Computed values

crystal, space group, system, functional, remark, result
ZrGeO4, Cmmm, +3% uniaxial strain along [100], PET-OMAD-S (machine-learned potential), -, strain energy 9.958 meV/atom; uniaxial tensile stress (negative in compression) 9.432 GPa
beta-Ga2O3, C2/m, +3% biaxial strain in the (001) plane, MACE-MPA-0 (machine-learned potential), -, strain energy 18.54 meV/atom; average in-plane stress (σ_xx + σ_yy)/2 (tensile > 0) 8.770 GPa
Al2SeS, P3m1, +3% biaxial strain in the (0001) plane, r2SCAN+D3(BJ), doubtful, strain energy 16.65 meV/atom
GeMg4Si, P4/mmm, uniaxially strained by -3% along [100], PET-MAD-S 1.6+D3(BJ) (machine-learned potential), -, strain energy 7.180 meV/atom; uniaxial tensile stress (negative in compression) -3.637 GPa
BiCl3, Pm-3m, +1% biaxial strain in the (001) plane, PET-MAD-S 1.6 (machine-learned potential), -, strain energy 2.287 meV/atom; average in-plane stress (σ_xx + σ_yy)/2 (tensile > 0) 0.904 GPa
Mo5W2, C2/m, uniaxially strained by -0.5% along [001], SevenNet-l3i5 (machine-learned potential), -, strain energy 0.193 meV/atom; uniaxial tensile stress (negative in compression) -0.773 GPa
ZnSe (zinc(II) selenide), -, uniaxially strained by -2.4% along [110], MACE-MPA-0 (machine-learned potential), -, strain energy 3.232 meV/atom; uniaxial tensile stress (negative in compression) -1.835 GPa
AlGaLi2O4, C2/m, under biaxial strain of -3% in the (010) plane, PBEsol, -, strain energy 16.75 meV/atom; average in-plane stress (σ_xx + σ_yy)/2 (tensile > 0) -10.59 GPa
AlGa2In3Sb6, Cm, under biaxial strain of +1.5% in the (001) plane, MACE-MPA-0+D3(BJ) (machine-learned potential), -, strain energy 4.348 meV/atom; average in-plane stress (σ_xx + σ_yy)/2 (tensile > 0) 1.438 GPa
ZnTe (zinc telluride), -, uniaxially strained by +0.8% along [001], bond-order (force field), -, strain energy 0.227 meV/atom; uniaxial tensile stress (negative in compression) 0.335 GPa
Cu2ZnSnS4, I-42m, +0.75% shear strain between [110] and [001], PET-OMAD-S (machine-learned potential), -, strain energy 0.152 meV/atom; shear stress 0.317 GPa
MgSnN2 (magnesium tin nitride), P3m1, "+1.6% biaxial strain in (11-20), no Poisson relaxation", MACE-MPA-0 (machine-learned potential), -, strain energy 5.823 meV/atom; average in-plane stress (σ_xx + σ_yy)/2 (tensile > 0) 3.905 GPa